{"compound": "Mg6In2N", "space_group": "Fm-3m, #225", "method": "DFT (r2SCAN)", "calculated density [g/cm³]": 3.751, "average nearest-neighbour interatomic distance [angstrom]": 2.370, "cell parameter a [angstrom]": 8.836, "mean In-site bond distance (CN = 12) [angstrom]": 3.124}
{"compound": "TaNb2C3", "space_group": "P-62c, #190", "method": "PET-OMAD-S (machine-learned potential)", "formation energy per atom [eV/atom]": -0.18}
{"compound": "Pb4S3Se", "space_group": "C2/m", "method": "HLE17", "remark": "doubtful", "m_e* [m0]": 0.21}
{"compound": "MgGeO3 (magnesium metagermanate)", "space_group": "P21/m, #11", "system": "+2.4% biaxial strain parallel to (001)", "measured": "unstrained MgGeO3 (phase not stated): refractive index = 1.759 (at 589 nm, greatest principal value)", "method": "HSE06+BSE", "binding energy E_bind of the lowest momentum-direct exciton [eV]": 0.861, "lowest bright exciton energy [eV]": 4.286, "n at 589 nm including e–h interaction": 1.761}
{"compound": "CsTe", "space_group": "Pbam", "method": "DFT (r2SCAN)", "θ_D from the mean sound velocity [K]": 120.9}
{"compound": "LiInCu4", "space_group": "F-43m, #216", "method": "hybrid DFT (HSE06)", "lowest zone-center optical phonon frequency (negative if imaginary) [1/cm]": 74.24}
{"compound": "ordered Ta0.25Nb0.75", "space_group": "P4/nmm, #129", "system": "in the unit cell of TaW3", "method": "hybrid DFT (HSE06)", "DOS within ~0.2 eV of E_F [states/eV per atom]": 1.115}
{"compound": "V2W", "space_group": "C2/m, #12", "method": "DFT (r2SCAN)", "lowest zone-center optical phonon frequency (negative if imaginary) [1/cm]": 146.8}
{"compound": "Mg2Pd", "space_group": "I4/mcm", "method": "TPSS", "volume [Å3/atom]": 19.0}
{"compound": "Ca2MoInN", "space_group": "P4/mmm, #123", "method": "DFT (PBEsol)", "incompressibility [GPa]": 80}
{"compound": "NbFe2In", "space_group": "Fm-3m, #225", "method": "hybrid DFT (HSE06)", "remark": "without LO-TO splitting", "highest Γ-point phonon frequency [1/cm]": 280}
{"compound": "ordered CsK0.5Rb0.5AuP", "space_group": "Pm, #6", "method": "AK13", "m_e* [m0]": 0.47}